Simulation summary

[r²SCAN+rVV10] Si(100)-(2×1) passivated with one Br per dimer atom (two per dimer), etch step (*Si)2(*SiBr)SiBr + HBr(g) → (*Si)(*SiBr)SiBr2 + *SiH (HBr breaking the Si-Si back bond), 1.18 nm² cell (remark: other bonds change too; the product probably lies well above its usual form): bond distance of the new Si–Br bond in the final state = 2.24 Å, bond distance of the new Si–H bond in the final state = 1.52 Å